Computed values

Compound, Symmetry, System, Functional, Remark, Result
zinc-blende AlP, F-43m, interstitial Ti, r2SCAN, the spin is unsure; a lower state may be missing, Ti local moment for q = +1 (PAW sphere) 1.80 μB
body-centered cubic Mo, -, "F diffusing interstitially, path: the lowest for long-range travel", PBEsol, -, migration barrier Em 0.24 eV
neutral Mo atom interacting with a neutral Cs atom in vacuum, -, "lowest-energy state found, separate α and β spatial orbitals", scalar-relativistic MP2, unlike r2SCAN's, N↑ − N↓ at 1.3 Å separation 1
alpha-Si3N4, P31c, "Ir on Si's site, on the 6c site with 4 N neighbours at a mean 1.74 Å", r2SCAN with HSE06 band edges, a further charge may be stable; a charge may not be stable; the carriers may be the host's own, most positive stable charge state 2 e
"amorphous mixed oxide of indium, gallium and zinc in the atomic proportions 10:1:1", -, "Ga atom (bonded to 4 O; 2.62 Å from the defect) at interstitial H (charge +1; as a hydroxyl; nearest metals Zn at 2.4 Å, In at 2.6 Å, Ga at 2.6 Å, In at 2.7 Å and In at 2.8 Å)", HSE06 on r2SCAN geometries, such values missed their lab check; a learned potential made the glass, ⁷¹Ga quadrupole coupling constant (C_Q) 12.2 MHz
Cl-loss channel forming CoCl(NH2)⁻ in DEA to gaseous CoCl2(NH2), -, -, CCSD(T)//ωB97X-D3(BJ), not checked against measurements, thermodynamic threshold (T = 0 K) 0.51 eV
dissociative electron attachment to gas-phase CHF2CF2 yielding H⁻ and C2F4, -, "parent molecule: 1,1,2,2-tetrafluoroethyl radical", r2SCAN-D4//ωB97X-D3(BJ), not checked against measurements, thermodynamic threshold (T = 0 K) 1.56 eV
gaseous Y(OMe)2, -, name: dimethoxoyttrium, ωB97M-V//ωB97X-D3(BJ), -, change in cation energy upon geometry optimization from the neutral structure -0.11 eV; energy of the optimised anion relative to the vertically formed anion -0.04 eV
alpha-Ga2O3, -, Sc_Ga center, HSE06, this charge state isn't settled, nearest-neighbor Sc-O distance (charge state +2) 1.93 Å; Sc dopant offset from the lattice site at q = +2 0.24 Å; nearest-neighbor Sc-O distance (charge state 0) 2.00 Å; Sc dopant offset from the lattice site at q = 0 0.04 Å
hydroxylated m-HfO2(-111) with terminal and bridging OH coverages of 2.3 and 2.3 nm⁻², -, "C atom (bonded to 3 F and C) of intact adsorbed CF3COOH, adsorbed at an areal density of 0.76/nm²", r2SCAN ΔSCF on r2SCAN+rVV10 geometries, "its lab check passed, but had no case like this; at best metastable, as a reacted form is lower; a bond of the surface opens", "EB(C 1s) (adsorbate-free surface E_vac = 0, calibrated to one experimental line) 296.84 eV"
a-C:H with a hydrogen content of 36 at.% (simulation cell C96H54), -, "one CO2 molecule, at rest in the lowest-energy site of one cell, centered 2.25 Å from the nearest atom of the pristine glass, shortest contact O–H 2.31 Å", r2SCAN+rVV10, "the glass is a bond-switching model; for the intact gas, which may also react with the glass", highest harmonic vibrational wavenumber of the guest in the rigid glass 2400 cm-1; 2nd highest guest harmonic frequency in the frozen-host approximation 1350 cm-1; harmonic vibrational frequency of the guest's 3rd highest mode with the glass atoms frozen 620 cm-1; harmonic vibrational frequency of the guest's 4th highest mode with the glass atoms frozen 600 cm-1; harmonic vibrational frequency of the guest's 5th highest mode with the glass atoms frozen 170 cm-1; harmonic vibrational frequency of the guest's 6th highest mode with the glass atoms frozen 150 cm-1
uncovered (111) face of CoSi2 with a terminal silicon–cobalt–silicon trilayer, -, "C atom (bonded to 3 H and C) of intact adsorbed EtCOOH, adsorbed at an areal density of 0.91/nm²", r2SCAN ΔSCF on r2SCAN+rVV10 geometries, "its lab check passed, but had no case like this; at best metastable, as a reacted form is lower; the hole is probably overscreened in this small cell; a charge-transfer final state, so the main line may lie higher", binding energy Eb of the carbon 1s level with respect to the Fermi energy after calibration to one experimental line 285.68 eV
interstitial molecular O2 in amorphous indium zinc oxide (In:Zn = 1:3), -, "site bordering a void, geometry at charge 0: spin-triplet O2, one O without metal bonds, the other with d(O–Zn) = 2.47 Å", DD-PBE0, "a learned potential made the glass; not checked against measurements, and a related check on crystals missed; one site in one model; includes a lasting rearrangement of the glass", (0/2−) CTL below the CBM 0.66 eV; (−/2−) CTL below the CBM 0.50 eV
"Ca-Hf codoped zincblende Al0.75Sc0.25N with 2.08% and 2.08% of the cations replaced, respectively", -, "fully relaxed, single Al34Sc12HfCaN48 SQS", PBEsol, the same calculation in HSE06 missed its lab check, calculated bandgap energy (counting any defect levels) 2.26 eV
wurtzite AlN with Be on 12.5% of the cation sites and Ti on 12.5% of the cation sites, -, "stress-free, one quasi-random Al36Be6Ti6N48 cell, single domain", r2SCAN+rVV10, not checked against measurements, "piezoelectric tensor component e33 2.16 C m⁻²; piezoelectric tensor component e31 -0.57 C m⁻²; piezoelectric tensor component e15 -0.18 C m⁻²; piezoelectric stress constant e31,f of a clamped thin film -1.50 C m⁻²"
I in place of one Si atom in the top plane of the Si-terminated MnP-type RhSi(011) surface, -, "axes b < a < c, I relaxes off the site", r2SCAN+rVV10 on rescaled rev-vdW-DF2 geometries, the same calculation in rev-vdW-DF2 missed its lab check on pure metals, "substitutional formation energy E_f (μ_I from gaseous HI minus 1/2 H2, μ_Si from bulk solid Si) -0.38 eV"
BH2Cl on Rh(111), -, -, rev-vdW-DF2, "this method missed its lab check on binding energies; some starts fell apart, so it may be short-lived", "harmonic-oscillator adsorption free energy at 10 Pa, 200 °C -1.11 eV; harmonic-oscillator adsorption free energy at 10 Pa, 300 °C -0.85 eV; harmonic-oscillator adsorption free energy at 10 Pa, 400 °C -0.61 eV"
"Co(CO)3(NO) on (2×1) Si0.5Ge0.5(100) with the dimer dangling bonds saturated by hydrogen, one H per dimer atom", -, "coverage 0.82 × 10¹⁴ cm⁻², molecular state", HSE06-D3//r2SCAN+rVV10, not checked against measurements; one random arrangement of the alloy, "adsorption energy, negative when adsorption is favourable -0.43 eV"
Σ3 (55-4)/(-1-18)[1-10] asymmetric tilt grain boundary in fcc Cu, -, -, r2SCAN, -, minimum Cu-Cu distance 2.39 Å
one Cu atom on defect-free freestanding single-layer 1H-TaS2, -, as adsorbed, rev-vdW-DF2, the same calculation in r2SCAN+rVV10 missed its lab check, out-of-plane distance from the centre plane of the sheet 2.67 Å
conversion of Ni(CH3N(CH3)CHCH(CH3)O) to Ni plus CH3N(CH3)CHCH(CH3)O (all adsorbed) on a NiSi2(111) slab terminated by Si atoms, -, -, harmonic transition-state theory on r2SCAN+rVV10//rev-vdW-DF2, the same calculation in rev-vdW-DF2 missed its lab check on barriers, "log10 of the rate constant of the forward reaction in s⁻¹ at 200 °C 6.5; log10 of the rate constant of the forward reaction in s⁻¹ at 300 °C 7.9; log10 of the rate constant of the forward reaction in s⁻¹ at 400 °C 8.8; log10 of the reverse rate constant in s⁻¹ at 300 °C, per site at unit coverages 9.5"
the gas-phase dissociative ionization e⁻ + GaMe2(OH) → GaMe2⁺ + OH + 2 e⁻, -, -, PBE0-D3(BJ)//ωB97X-D3(BJ), not checked against measurements, thermodynamic threshold (T = 0 K) 10.42 eV
gas-phase reaction WCl5(OtBu) → WCl5 + OtBu, -, -, ωB97M(2)//PBE0-D3(BJ), not checked against measurements; spin-orbit coupling is treated only roughly, BDE at 298 K 299.0 kJ mol⁻¹
CH3CH(CH3)CHC(CH3)CH3 on Ru(10-11), -, -, detailed balance with unit sticking on rev-vdW-DF2, this method missed its lab check on binding energies, log10(k_des/s⁻¹) at 200 °C 2.6; log10(k_des/s⁻¹) at 300 °C 5.5; log10(k_des/s⁻¹) at 400 °C 7.4